SnGeSi6O16 (space group C2) (+1% biaxial strain in the (010) plane) was studied in DFT (PBEsol), where its V/N equals 15.4 Å^3/atom.

Within DFT (PBEsol), orthorhombic Fe₃CoPt₃Ni₅ (space group Pmm2) (+3% biaxial strain in (001), no Poisson relaxation) is found to have a density of electronic states g(E) within roughly 0.4 eV on either side of the Fermi level of 0.922 states/eV per atom, a spin polarization near the Fermi level of -54.49 %, a max. atomic spin moment ms of 3.013 Bohr magnetons and a mean in-plane stress σ∥ (positive = tensile) of 12.89 GPa.

rhombohedral FeNiTi₂O₆ (space group R3) (biaxially strained by +2% in the (0001) plane) was studied in SevenNet-0 (machine-learned potential), where its V/N equals 10.9 Å^3/atom.

Cs2LiGaH4F2 (space group C2/m) (+1% uniaxial strain along [001]) was studied in PBE+D4 (remark: doubtful), where its hole effective mass mh* harmonically averaged over directions equals 0.985 mₑ.

Within r2SCAN meta-GGA, W2Mo5 (space group C2/m) (at 7.5 GPa) is found to have a calculated band gap Eg of 0.00 eV.

Within MS2, tetragonal FeCo₂Pd (space group P4/mmm) is found to have a density of electronic states g(E) within roughly 0.2 eV on either side of the Fermi level of 0.633 states/eV per atom, a mean Fermi velocity ⟨vF⟩ of 4.635 10⁵ m/s, a spin polarization near the Fermi level of -52.98 % and a max. atomic spin moment ms of 2.946 Bohr magnetons.

Within PET-OMat-S (machine-learned potential), tetragonal Sr₂MoMnO₆ (space group P4/mmm) is found to have an elastic stiffness coefficient c44 of 64.18 GPa, a Voigt-Reuss-Hill Poisson ratio ν_VRH of 0.264, a speed of sound (longitudinal, polycrystalline) of 6.411 km s⁻¹, a transverse elastic wave velocity in the polycrystal of 3.631 km s⁻¹ and a Debye temperature from elastic constants of 511.7 K.

hexagonal GaIn₅N₆ (space group P6̄m2) was studied in HSE06 hybrid DFT, where its calculated minimum direct band gap equals 1.136 eV.